Calculations on Sr4As2ClBr [P-1, triclinic] with rSCAN (remark: doubtful: it includes the strain energy of another functional's geometry) yield a formation energy of -1.87 eV/atom.

Calculations on Pt2NiAuAl6 [P3m1, trigonal] with MACE-MPA-0 (machine-learned potential) yield an arithmetic mean of the Voigt and Reuss shear moduli of 67.04 GPa, a modulus of elasticity (Hill average) of 174.1 GPa, an elastic stiffness coefficient c11 of 220.3 GPa, an elastic stiffness coefficient c12 of 97.38 GPa, an elastic stiffness coefficient c13 of 99.34 GPa and an elastic stiffness coefficient c33 of 266.3 GPa.